* cubic Co4Ti3Al in Im-3m: MACE-MPA-0 (machine-learned potential) bulk elastic modulus 165 GPa
* Sc2PbSi in Pmn21: PET-OMat-S (machine-learned potential) ΔH_f -0.5 eV per atom